Simulation summary

Be2ZnTe3 (space group Cc, No. 9) by DD-r2SCANH with spin-orbit coupling → theoretical band gap 2.74 eV
LaPS (space group Pnma, No. 62) by HSE → theoretical band gap 0.74 eV
NaOCN (space group R3m, No. 160) by DD-RSH-CAM → theoretical band gap 8.90 eV
Te2O5 (space group P21, No. 4) by HSE → theoretical band gap 3.17 eV